At the r2SCAN with spin–orbit coupling level, electrons in BaSi₂O₂N₂ [#60] shows a thermoelectric power at room temperature and a carrier density of 1e+18 cm⁻³ of -527 μV K⁻¹, a thermoelectric power at room temperature and a carrier density of 1e+19 cm⁻³ of -330 μV K⁻¹, a thermoelectric power at room temperature and a carrier density of 1e+20 cm⁻³ of -139 μV K⁻¹ and a thermoelectric power at room temperature and a carrier density of 1e+21 cm⁻³ of -19 μV K⁻¹.
According to HSE06 with spin–orbit coupling, electrons in MgIn₂Se₄ [#166] has a thermoelectric power at room temperature and a carrier density of 1e+18 cm⁻³ of -248 μV K⁻¹, a thermoelectric power at room temperature and a carrier density of 1e+19 cm⁻³ of -91 μV K⁻¹ and a thermoelectric power at room temperature and a carrier density of 1e+20 cm⁻³ of -24 μV K⁻¹.
At the HSE06 with spin–orbit coupling level, holes in ramsdellite TiO₂ shows a thermoelectric power at room temperature and a carrier density of 1e+18 cm⁻³ of 625 μV K⁻¹, a thermoelectric power at room temperature and a carrier density of 1e+19 cm⁻³ of 428 μV K⁻¹, a thermoelectric power at room temperature and a carrier density of 1e+20 cm⁻³ of 234 μV K⁻¹ and a thermoelectric power at room temperature and a carrier density of 1e+21 cm⁻³ of 88 μV K⁻¹.
At the HSE06 with spin–orbit coupling level, holes in ScF₃ [#191] shows a thermoelectric power at room temperature and a carrier density of 1e+18 cm⁻³ of 775 μV K⁻¹, a thermoelectric power at room temperature and a carrier density of 1e+19 cm⁻³ of 577 μV K⁻¹, a thermoelectric power at room temperature and a carrier density of 1e+20 cm⁻³ of 379 μV K⁻¹ and a thermoelectric power at room temperature and a carrier density of 1e+21 cm⁻³ of 184 μV K⁻¹.